Simulation summary

| formula | space group | case | method | e²qQ/h for ⁶⁹Ga [MHz] | net spin within the atom's Voronoi cell [electrons] |
|---|---|---|---|---|---|
| β-gallium oxide | - | substitutional technetium impurity at the gallium site, charge +1, spin 3/2, on the Ga site with 6 O at a mean 2.00 Å, about Cs symmetry, nucleus: Ga with 6 O at 1.92 to 2.13 Å, 3.1 Å from the atom with the most spin, mean of 2 alike | r²SCAN on HSE06 geometries | 11.1 | 0.009 |
| wurtzite GaN | P63mc | Ag on Ga's site, charge +1, spin 3/2, about C3v symmetry, nucleus: Ga with 4 N at 1.93 to 1.96 Å, 3.24 Å from the atom with the most spin, mean of 3 alike | r²SCAN on HSE06 geometries | 10.5 | -0.001 |